DFT results

few-layer MoS2 (N = 4, stacking order AbA BcB CbC BcB) (sites labeled bottom to top, uppercase for anions and lowercase for cations) was studied in rev-vdW-DF2 (remark: not checked against measurements), where its spacing between the facing atomic planes of layers 1 and 2 (from the bottom) equals 3.018 Å, its spacing between the facing atomic planes of layers 2 and 3 (from the bottom) equals 3.040 Å and its spacing between the facing atomic planes of layers 3 and 4 (from the bottom) equals 3.041 Å. a 4-layer stack of InSe in AbbA BccB AbbA BaaB stacking (sites labeled bottom to top, uppercase for anions and lowercase for cations) was studied in rev-vdW-DF2 (remark: not checked against measurements), where its spacing between the facing atomic planes of layers 1 and 2 (from the bottom) equals 3.008 Å, its spacing between the facing atomic planes of layers 2 and 3 (from the bottom) equals 3.004 Å and its spacing between the facing atomic planes of layers 3 and 4 (from the bottom) equals 3.079 Å. Within DFT (LDA), a 5-layer stack of WSe2 in AbA CaC BcB CbC BaB stacking (sites labeled bottom to top, uppercase for anions and lowercase for cations) (remark: not checked against measurements) is found to have a spacing between the facing atomic planes of layers 1 and 2 (from the bottom) of 3.080 Å, a spacing between the facing atomic planes of layers 2 and 3 (from the bottom) of 3.089 Å, a spacing between the facing atomic planes of layers 3 and 4 (from the bottom) of 3.073 Å and a spacing between the facing atomic planes of layers 4 and 5 (from the bottom) of 3.083 Å. Within optB86b-vdW, a 4-layer stack of H-MoTe2 in AbA BcB CbC AcA stacking (sites labeled bottom to top, uppercase for anions and lowercase for cations) (remark: not checked against measurements) is found to have a spacing between the facing atomic planes of layers 1 and 2 (from the bottom) of 3.448 Å, a spacing between the facing atomic planes of layers 2 and 3 (from the bottom) of 3.408 Å and a spacing between the facing atomic planes of layers 3 and 4 (from the bottom) of 3.448 Å. a 5-layer stack of BN in Ab Ca Ac Ca Ac stacking (sites labeled bottom to top, uppercase for anions and lowercase for cations) was studied in DFT (LDA) (remark: not checked against measurements), where its spacing between the facing atomic planes of layers 1 and 2 (from the bottom) equals 3.224 Å, its spacing between the facing atomic planes of layers 2 and 3 (from the bottom) equals 3.248 Å, its spacing between the facing atomic planes of layers 3 and 4 (from the bottom) equals 3.247 Å and its spacing between the facing atomic planes of layers 4 and 5 (from the bottom) equals 3.247 Å. a MoS2/WS2/WS2 trilayer with AbA BaB AbA stacking (bottom to top) (stacking notation starts at the bottom, capitals mark anions, common in-plane lattice imposed on the layers) was studied in optB86b-vdW (remark: not checked against measurements), where its spacing between the facing atomic planes of layers 1 and 2 (from the bottom) equals 3.067 Å and its spacing between the facing atomic planes of layers 2 and 3 (from the bottom) equals 3.076 Å. a 3-layer stack of α-In2Se3 (fourfold side down) in AbBcA BaAcB AbBcA stacking (sites labeled bottom to top, uppercase for anions and lowercase for cations) was studied in r²SCAN+rVV10 (remark: rough, as the gap is nearly or fully closed), where its spacing between the facing atomic planes of layers 1 and 2 (from the bottom) equals 3.100 Å and its spacing between the facing atomic planes of layers 2 and 3 (from the bottom) equals 3.100 Å. Within rev-vdW-DF2, a 5-layer stack of WS2 in AbA BcB AbA BcB CbC stacking (sites lettered from the bottom, anions in capitals) (remark: not checked against measurements) is found to have a spacing between the facing atomic planes of layers 1 and 2 (from the bottom) of 3.051 Å, a spacing between the facing atomic planes of layers 2 and 3 (from the bottom) of 3.050 Å, a spacing between the facing atomic planes of layers 3 and 4 (from the bottom) of 3.050 Å and a spacing between the facing atomic planes of layers 4 and 5 (from the bottom) of 3.056 Å. 3L MoSe2 (AbA/BcB/AbA) (sites labeled bottom to top, uppercase for anions and lowercase for cations) was studied in optB86b-vdW (remark: not checked against measurements), where its spacing between the facing atomic planes of layers 1 and 2 (from the bottom) equals 3.169 Å and its spacing between the facing atomic planes of layers 2 and 3 (from the bottom) equals 3.169 Å.